DFT results

* GaN in the flat-layer P6_3/mmc-type hexagonal structure (planarity imposed), 41.7% of cation sites occupied by Sc, clamped to the wurtzite phase's (0001) plane at +1% biaxial strain, one quasi-random Ga28Sc20N48 cell: DFT (PBEsol) (remark: not checked against measurements) energy relative to the wurtzite film 187.4 meV per formula unit
* HF2⁻ attack on the H-rich nitride or polysilazane model cluster SiH(NH2)2-NHSiH3 in water with rupture of the Si–N bond, 3 further explicit waters, etchant at 1 mol/L, associative path: PBE0-D3(BJ)/SMD//B3LYP-D4 (remark: this method missed its lab check) Gibbs energy of the third intermediate relative to the separated reactants (adduct, 25 °C) 23.5 kJ/mol, Gibbs energy of the fourth transition state relative to the separated reactants (Si-N breaks, 25 °C) 34.9 kJ/mol, Gibbs energy of the product complex relative to the separated reactants (25 °C) -42.9 kJ/mol
* quartz (silicon dioxide) (space group P3221, No. 154), complex of an interstitial H atom and Si-site P, charge -1, spin 1/2, about C1 symmetry: r2SCAN on HSE06 geometries (remark: this charge is never the stable one) net spin on all the H atoms 0.13 electrons, net spin on all the O atoms 0.34 electrons, net spin on all the P atoms 0.51 electrons, net spin on all the Si atoms 0.02 electrons
* Si nitride Si-N scission by NH3 (Si(NH2)3-NHSiH3 cluster, aqueous phase), 3 further explicit waters, etchant at 1 mol/L, associative path: r2SCAN-D4/SMD//B3LYP-D4 (remark: this method missed its lab check) Gibbs energy of the reactant complex relative to the separated reactants (25 °C) 15.3 kJ/mol, Gibbs energy of the first transition state relative to the separated reactants (Si-N forms, 25 °C) 53.1 kJ/mol, Gibbs energy of the first intermediate relative to the separated reactants (adduct, 25 °C) 48.7 kJ/mol, Gibbs energy of the second intermediate relative to the separated reactants (adduct, 25 °C) 82.7 kJ/mol, Gibbs energy of the third transition state relative to the separated reactants (Si-N breaks and H transfer, 25 °C) 94.2 kJ/mol, Gibbs energy of the product complex relative to the separated reactants (25 °C) 8.7 kJ/mol
* amorphous HfO2 surface bearing 6.7 OH groups per nm², reaction O-H* + SiMe3(NMe2) → O-SiMe3* + HNMe2 (first ligand exchange), 1.19 nm² cell: ωB97M-V//r2SCAN+rVV10 (remark: r2SCAN+rVV10 missed its lab check on barriers; one patch of a glass that a learned potential made; the saddle covers only part of the step) activation barrier (from the adsorbed state) 0.94 eV, transition-state energy (relative to the separated reactants) -0.20 eV, reverse barrier (from the adsorbed products) 1.33 eV, overall barrier (largest rise from any state to a later one, desorption included) 0.94 eV
* a-SiO2 (1 OH : 6 Si) with a single Li interstitial, Fermi level at mid-gap: r2SCAN+rVV10 on r2SCAN geometries (remark: not checked against measurements; the glass is a bond-switching model) most stable charge state 1 e
* InGaZnO4 (amorphous, low density, 5.24 g/cm³), H atom (neighbours Zn at 1.65 Å (which has 3 O), In at 1.83 Å (4 O); nearest O at 2.75 and 2.96 Å) at an O vacancy holding one H (charge +1; as H on metal; the missing O was bonded to 2 In and 2 Zn; nearest metals Zn at 1.7 Å, In at 2.3 Å, Zn at 2.4 Å, In at 2.8 Å and Zn at 4.3 Å): HSE06 on r2SCAN geometries (remark: such values missed their lab check, which had only other elements; a learned potential made the glass; includes a lasting rearrangement of the glass) quadrupole coupling C_Q of ²H 0.075 MHz, field-gradient asymmetry η 0.26
* elementary step AlH3F* + * → AlH3* + F* on W(110): RPBE//rev-vdW-DF2 activation barrier from the adsorbed reactant 1.18 eV
* an isolated pair of neutral H and Sn atoms, lowest electronic state found, spin-unrestricted: scalar-relativistic r2SCAN net number of unpaired spins (0.05 Å apart) 3, net number of unpaired spins (0.07 Å apart) 3, net number of unpaired spins (0.1 Å apart) 3, net number of unpaired spins (0.125 Å apart) 3, net number of unpaired spins (0.15 Å apart) 3, net number of unpaired spins (0.2 Å apart) 3
* the aqueous cleavage of the Hf-O bond of Hf(OH)3-OHf(OH)3 (a cluster model of HfO2) by acid hydrolysis with H3O⁺, 3 further explicit waters, etchant at 1 mol/L, hydrolysis: ωB97M-V/C-PCM//B3LYP-D4 (remark: this method missed its lab check; the change with temperature is unreliable; the metal has fewer neighbors than in many solids, so may react far more easily than its film; the metal may hold too few waters; ωB97M-V's barriers on metals are below measured ones; forms with a further bridge, which can be much lower, were left out) log10 of the Eyring rate per bond in s⁻¹ (80 °C, 1 mol/L of etchant) 0.5, log10 of the Eyring rate per bond in s⁻¹ (160 °C, 1 mol/L of etchant) 2.5
* beta-Si3N4 (space group P63/m), Ge on Si's site next to a vacancy of Si, charge -1, spin 1/2, about C1 symmetry, nucleus: N with 1 N at 1.48 Å, 1 Si at 1.76 Å and 1 Ge at 1.80 Å, part of the defect, 4.04 Å from the atom with the most spin: PBEsol on HSE06 geometries (remark: the sign means little, as η is near 1) quadrupole coupling eQVzz/h of ¹⁴N -6.54 MHz
* 3C-silicon carbide, C-site Mg, charge +4, Mg relaxed off the site, like an interstitial beside a vacancy, no free-carrier scattering, 1e20 defects/cm³: PBEsol (partly with r2SCAN force constants) + T-matrix and Boltzmann transport (remark: the same calculation in r2SCAN missed its lab check on dopants that give free carriers; the defect's scattering is probably a little low; from a small supercell, whose images affect the defect strongly) mean phonon-defect scattering rate from the force-constant change alone (2 THz) 1.1 ns⁻¹, mean phonon-defect scattering rate from the force-constant change alone (3 THz) 13 ns⁻¹, mean phonon-defect scattering rate from the force-constant change alone (4 THz) 360 ns⁻¹, mean phonon-defect scattering rate from the force-constant change alone (6 THz) 110 ns⁻¹, mean phonon-defect scattering rate from the force-constant change alone (8 THz) 150 ns⁻¹, mean phonon-defect scattering rate from the force-constant change alone (12 THz) 150 ns⁻¹
* polar orthorhombic (Pca21) ZrO2 with Se on 6.25% of the anion sites, stress-free, Zr32O60Se4 cell: DFT (r2SCAN) (remark: not checked against measurements) lattice constant a 5.359 Å, lattice constant b 5.148 Å, lattice constant c 5.201 Å
* gas-phase reaction FeCpEt(CO)2 → FeEt(CO)2 + Cp: CCSD(T)//PBE0-D3(BJ) (remark: not checked against measurements; a large T1 diagnostic) bond dissociation enthalpy at 298 K 370.5 kJ/mol
* sapphire (aluminium oxide), Al-site Ta, charge +2: HSE06 (partly with r2SCAN force constants) + T-matrix (remark: not checked against measurements; the defect's scattering is probably a little low; a weak resonance can come from the cell's size) resonant phonon-scattering frequency 3.5 THz
* rutile cell of 16 TiO2 formula units with substitution of 1 Sr for Ti and 2 F for O, lowest arrangement found, stress-free, space group P1, the ideal rutile cell's axes a ≤ b: DFT-LDA (remark: the same calculation in r2SCAN+rVV10 missed its lab check; the rutile cell can't hold a distortion that may lower it; the cell is polar, so this may be a frozen ferroelectric's response; undoped rutile TiO2 comes out much too soft) soft-mode frequency along a 49 cm-1, soft-mode frequency along b 49 cm-1, soft-mode frequency along c 66 cm-1, soft-mode share of the ionic permittivity along a 0.42, soft-mode share of the ionic permittivity along b 0.41, soft-mode share of the ionic permittivity along c 0.45
* amorphous ternary oxide containing indium and gallium in a mole ratio of 1 to 5, 14 O atoms (those within 4 Å of the defect) at an O vacancy holding one H (charge -1; as H on metal; the missing O was bonded to 3 Ga; nearest metals Ga at 1.9 Å, Ga at 2.0 Å, Ga at 2.6 Å, Ga at 3.2 Å and Ga at 3.4 Å): DFT (r2SCAN) (remark: not checked against measurements; a learned potential made the glass; metals trap two of the electrons, and in HSE06 such forms are almost never as stable as charge +1; without the cell's charged background, about 0.2 eV higher per unit of positive charge) mean initial-state O 1s binding-energy shift (relative to the same atoms without the defect) -0.21 eV
* reaction Ni(CH2CHCH2)(Cp)* → Ni(Cp)* + CH2CHCH2* on Al/Ni-terminated NiAl(110) precovered with 2.1 CH2CHCH2 per nm², 0.94 nm² cell: rev-vdW-DF2 (remark: this method missed its lab check on clean surfaces' barriers; DFT didn't follow the whole path; the clean surface's value is doubtful) energy of the transition state less that on the clean surface, both relative to the gas -0.32 eV
* HCl-mediated splitting of the Ti–O bond in the Ti(OH)3-OSi(OH)3 cluster model of titanium silicate in aqueous media, 3 further explicit waters, etchant at 1 mol/L, its parts already together, a path on which the metal first binds the new group: ωB97M-V/C-PCM//B3LYP-D4 (remark: this method missed its lab check; the change with temperature is unreliable; the metal has fewer neighbors than in many solids, so may react far more easily than its film; the metal may hold too few waters; ωB97M-V's barriers on metals are below measured ones; forms with a further bridge, which can be much lower, were left out) log10 of the Eyring rate per bond in s⁻¹ (80 °C, 1 mol/L of preassociated etchant) 6.3
* excess Y atom in non-crystalline Ti42C17N41, relaxed from the largest voids, mean over sites: DFT (r2SCAN) (remark: a learned potential made the glass) Bader charge of Y (at rest) 1.97 e, Bader volume of Y (at rest) 13.8 Å³, magnetic moment of Y (at rest) 0.0 μB, distance from Y to its nearest atom (at rest) 2.25 Å
* polar orthorhombic (Pca21) HfO2 with La on 6.25% of the cation sites and Nb on 6.25% of the cation sites, stress-free, one quasi-random Hf28La2Nb2O64 cell: hybrid DFT (HSE06) (remark: not checked against measurements) calculated band gap (counting any defect levels) 4.71 eV
* otherwise H-covered Si(001)-2×1, reaction Cl* + H* → HCl(g) (recombinative desorption) with one atom from each of two neighbouring top atoms that aren't dimerised (GeH-Cl and GeH-H), 2.36 nm² cell: r2SCAN+rVV10 (remark: the surface rearranged as it relaxed) Cl-H distance at the transition state (a bond that the reaction forms) 1.97 Å, Ge-H distance at the transition state (a bond that the reaction breaks) 1.78 Å, Ge-Cl distance at the transition state (a bond that the reaction breaks) 3.23 Å, lower bound on the transition state's imaginary frequency 605 cm-1
* gaseous Ta(SH)3, name: tris(sulfanyl)tantalum: ωB97X-D3(BJ) (remark: a ground state's spin is unsure; the neutral has a lower form) Hirshfeld charge on the Ta atom 0.27 e, Hirshfeld charge on each sulfanyl ligand -0.09 e
* Rh deposition on a Rh(111) substrate by thermal ALD with sequential exposures to Rh(C5H5)(1,3-C4H6) and N2O, doses: 10 Pa for 2 s then 100 Pa for 10 s, with 5 s purges: a mean-field microkinetic model on RPBE//rev-vdW-DF2 (worse than guessing on published processes) (remark: this model missed its lab check; the precursor already loosens a ligand as it lands; the model has no sink for the precursor's carbon, so any that stays limits growth; no growth of Rh, with solid C favoured; that may be false, as this functional puts deposition too far uphill; not yet steady) net Rh growth per cycle (200 °C) 0.0099 atoms/nm²
* decomposition of adsorbed Ru(hfac)(CO)2 to adsorbed Ru(CO)2 and adsorbed hexafluoroacetylacetonate on Ru(0001), hfac: hexafluoroacetylacetonate: rev-vdW-DF2 (remark: the saddle has no imaginary mode on a rigid slab; the barrier may be too low, as DFT didn't follow the whole path) Ru-O distance in the transition state (breaking bond) 2.69 Å, net Bader charge on the adsorbate in the transition state -1.76 e, zero-point correction to the forward barrier -0.02 eV
* bare Cu(111), ordered monolayer of the alcohol C12H26O (R-OH → RO* + ½ H2, R = dodecyl), 5.21 molecules per nm², 2 per cell: r2SCAN+rVV10 on rev-vdW-DF2 geometries (remark: not checked against measurements) reaction energy per molecule (from the uncoated surface and the gas, negative if favourable) -1.27 eV, work function of the uncoated surface 4.95 eV
* wurtzite AlN (space group P63mc), H on N's site, charge -1, 1 unpaired electron, H relaxed off the site, like an interstitial beside a vacancy, no free-carrier scattering, 1e20 defects/cm³, averaged over directions: r2SCAN + T-matrix and Boltzmann transport (remark: this method missed its lab check on dopants that give free carriers; leaves out scattering by the defect's spin or reorientation; the change in the bonds probably reaches beyond the atoms calculated) lattice thermal conductivity at 300 K (with only the defect's mass change) 325 W/(m K)
* gas-phase dissociation Zr(OtBu)3 → Zr(OtBu)2 + OtBu: r2SCAN-D4//ωB97X-D3(BJ) (remark: not checked against measurements) bond dissociation energy at 0 K 5.17 eV
* elemental silver (space group Fm-3m, No. 225), F–vacancy complex, vacancies in equilibrium, under 1 bar each of HF and H2, if no compound forms: RPBE on rescaled r2SCAN geometries (remark: not checked against measurements; it has a very soft mode at the vacancy, so its vibrations are rough) log10 of the solubility in F atoms per host atom (100 °C) -19.1, log10 of the solubility in F atoms per host atom (400 °C) -11.4, log10 of the solubility in F atoms per host atom (800 °C) -7.7
* TiO2 in the rutile structure with Al on 2 of the Ti sites and 1 O site left vacant in 8 formula units, lowest arrangement found, (110) film strained 50% of the way to the lattice of RuO2, space group Cm: r2SCAN+rVV10 (remark: not checked against measurements) strain energy relative to the stress-free cell 19.8 meV per formula unit, mean in-plane stress (positive if tensile) 4.2 GPa, strain imposed on the film's plane through the basal lattice constant (positive if tensile) -0.75 %, strain imposed on the film's plane through lattice constant c (positive if tensile) 2.58 %
* gas-phase B(CF3)3 fragmentation yielding B(CF3)2 and CF3: r2SCAN-D4//ωB97X-D3(BJ) (remark: not checked against measurements) bond dissociation energy at 0 K 4.01 eV
* amorphous ternary oxide containing gallium and zinc in a mole ratio of 1 to 5, O atom (neighbours Zn at 1.98 Å (which has 3 O), Zn at 1.99 Å (4 O), Zn at 2.01 Å (4 O), Zn at 2.07 Å (4 O); 2.41 Å from the defect) at an O vacancy holding two H (charge +1; as two H on metals; the missing O was bonded to 2 Ga and 1 Zn; nearest metals Ga at 1.7 Å, Zn at 1.8 Å, Ga at 2.9 Å, Zn at 3.5 Å and Zn at 3.5 Å): HSE06 on r2SCAN geometries (remark: a learned potential made the glass; this form is never the stable one in HSE06) isotropic ¹⁷O hyperfine coupling -34.3 MHz, principal ¹⁷O hyperfine value (smallest in size) -11.2 MHz, principal ¹⁷O hyperfine value (middle in size) -11.6 MHz, principal ¹⁷O hyperfine value (largest in size) -80.2 MHz